DFT results

r²SCAN on r²SCAN+rVV10 geometries gives a surface Si atom (bonded to 2 Si, and to 2 F of the adsorbate; level with the adsorbate-free surface's top heavy atom) beside reacted F2 (split into 2 × F (on Si)) on hydrogen-passivated Si(100)-2×1 surface with a single H on every dimer atom (coverage 0.85 per nm²) (remark: other products may be lower) an initial-state Bader charge of Si (no core hole) of 1.44 e and a Q_Bader of Si (final state, incl. core-hole charge) of 0.88 e.

r²SCAN on r²SCAN+rVV10 geometries gives a surface Si atom (bonded to F and 3 O; 1.9 Å below the surface's top heavy atom; one of 4 alike) of α-cristobalite SiO2(101) with 4.9 F per nm² an initial-state Bader charge of Si (no core hole) of 3.24 e and a Q_Bader of Si (final state, incl. core-hole charge) of 3.55 e.

r²SCAN on r²SCAN+rVV10 geometries gives a surface Si atom (bonded to 3 Co and 3 Si, and to N of the adsorbate; level with the adsorbate-free surface's top heavy atom) beside intact adsorbed tBuNH2 on CoSi2(111) without adsorbates, its outer trilayer consisting of one Co plane between two Si planes (coverage 0.91 per nm²) an initial-state Bader charge of Si (no core hole) of 0.86 e and a Q_Bader of Si (final state, incl. core-hole charge) of 0.01 e.

r²SCAN on r²SCAN+rVV10 geometries gives a Si atom (in C5H13O2Si; bonded to 2 O and C, and to N of the surface) of the adsorbed product of the step N-H* + Si(nPr)(OMe)3 → N-Si(nPr)(OMe)2* + MeOH on NH2- and NH-covered beta-phase Si3N4(0001) (6.0 and 6.0 per nm², respectively) (coverage 0.67 per nm²) (remark: the product may have lower forms) an initial-state Bader charge of Si (no core hole) of 3.06 e, a Q_Bader of Si (final state, incl. core-hole charge) of 2.88 e and a Bader electron gain ΔN of the adsorbate in response to core ionization (overestimates the transferred charge) of 0.31.